First-principles data

With optB88-vdW on rev-vdW-DF2 geometries, we obtain for an ordered monolayer of the amine C10H6F17N (R-NH2 → RNH2*, R = 1H,1H,2H,2H-perfluorodecyl) on clean Cu(110) single-crystal surface (molecules packed at 3.19 per nm², 2 to a cell) (remark: not checked against measurements; noisy by about 0.05 eV) a φ (uncoated substrate) of 4.78 eV.